First-principles data

Task: estimate the r²SCAN+D4 result for Li2 Lu3 Na1 S6 (#12) (remark: doubtful).
Answer: m_e* 0.46 m₀

Task: estimate the LDA result for ordered CsGeBr₀.₅Cl₂.₅ (#8).
Answer: m_e* 0.85 m₀

Q: What does r²SCAN+rVV10+SOC give for Br1 C3 N1 (#11) (remark: doubtful: it relaxed to a cell whose proportions differ from the given one's by over 8%)?
A: The m_e* is 0.97 m₀.

Q: What does PBEsol give for Al3 N1 P2 (#44) (remark: doubtful: the gap is so narrow that the bands may be inverted)?
A: The m_e* is 0.34 m₀.

Q: What does r2SCAN give for Cs1 F6 Ga1 Zn1 (#149)?
A: The m_e* is 0.56 m₀.

Q: What does r2SCAN give for Au1 Rh1 S2 (#166)?
A: The m_e* is 0.35 m₀.

Q: What does r²SCAN+D3(BJ) give for Ge1 Hf1 N4 Sn2 (#8)?
A: The m_e* is 0.49 m₀.

Q: What does r2SCAN give for KNaCdTe2 (I-4m2)?
A: The m_e* is 0.18 m₀.

Q: What does r2SCAN give for Br6 Tl1 V1 (#12) (remark: doubtful)?
A: The m_e* is 1.34 m₀.

Q: What does PBEsol give for ordered CuIn₀.₅Al₀.₅Te₂ (#82)?
A: The m_e* is 0.06 m₀.

Q: What does rVV10 give for ordered BeTe₀.₇₅S₀.₂₅ (#6)?
A: The m_e* is 0.46 m₀.

Q: What does r²SCAN+D3(BJ)-ATM give for BeZnTeSe (Pmc21)?
A: The m_e* is 0.32 m₀.

Task: estimate the HSE06 result for BaSrZnSb2 (Cmc21).
Answer: m_e* 0.27 m₀

Task: estimate the PBEsol result for Bi1 Br6 K1 Sr1 (#149).
Answer: m_e* 0.97 m₀

Task: estimate the r2SCAN result for Ca1 O6 Te1 Ti1 (#149).
Answer: m_e* 0.86 m₀

Task: estimate the HSE06 result for Ba3 S4 Sb2 Te2 (#166).
Answer: m_e* 0.23 m₀

Task: estimate the r2SCAN result for Ca1 O8 Se1 Zr2 (#65).
Answer: m_e* 0.75 m₀

Task: estimate the revTPSS result for Al1 O2 Rb1 (#122).
Answer: m_e* 0.38 m₀

Task: estimate the PBEsol result for MgBe4S2Se3 (Imm2).
Answer: m_e* 0.40 m₀

Q: What does PBEsol give for H4 O1 Y2 (#166)?
A: The m_e* is 0.84 m₀.

Q: What does optB88-vdW give for F6 K1 Sb1 (#148)?
A: The m_e* is 0.90 m₀.

Task: estimate the HSE06 result for In2Al4AsSb5 (P3m1).
Answer: m_e* 0.10 m₀

Task: estimate the r2SCAN result for ordered Cd₀.₆Hg₀.₄Te (#160) (remark: doubtful: the gap is so narrow that the bands may be inverted).
Answer: m_e* 0.03 m₀

Q: What does PBEsol give for F4 Mg1 Na1 Tl1 (#107)?
A: The m_e* is 0.55 m₀.